Simulation summary

[r2SCAN+rVV10] CsGdMnS3 [Cmcm]: absolute value of eQV_zz/h at the gadolinium nucleus = 249 MHz, highest-frequency Gd NQR line = 130 MHz, Mn-site Vzz = -4.07 ×10²¹ V/m², electric field gradient asymmetry η at the manganese nucleus = 0.41, absolute value of eQV_zz/h at the manganese nucleus = 32.4 MHz, highest-frequency Mn NQR line = 9.43 MHz
[r2SCAN+U] Cs2Cu2PuO6 [C2/m]: absolute value of eQV_zz/h at the copper nucleus = 20.5 MHz, highest-frequency Cu NQR line = 10.8 MHz
[r2SCAN+rVV10] C₁₇H₁₅BrF₃NO₃ [#4]: absolute value of eQV_zz/h at the bromine nucleus = 553 MHz, highest-frequency Br NQR line = 277 MHz
[DFT-r2SCAN] ZrMg₁₄Ca [#187]: absolute value of eQV_zz/h at the zirconium nucleus = 13.8 MHz, highest-frequency Zr NQR line = 4.15 MHz
[DFT-r2SCAN] Sn₂CoLa [#62]: absolute value of eQV_zz/h at the cobalt nucleus = 26.8 MHz, highest-frequency Co NQR line = 5.66 MHz
[DFT-r2SCAN] Mn₂SrP₂ [#139]: absolute value of eQV_zz/h at the manganese nucleus = 24.3 MHz, highest-frequency Mn NQR line = 7.30 MHz, P-site Vzz = -0.67 ×10²¹ V/m², electric field gradient asymmetry η at the phosphorus nucleus = 0.00
[r2SCAN+U] NpRbCs₂Cl₆ [#14]: absolute value of eQV_zz/h at the rubidium nucleus = 2.42 MHz, highest-frequency Rb NQR line = 1.31 MHz
[DFT-r2SCAN] NaGd2OsO6 [P21/c]: absolute value of eQV_zz/h at the gadolinium nucleus = 570 MHz, highest-frequency Gd NQR line = 310 MHz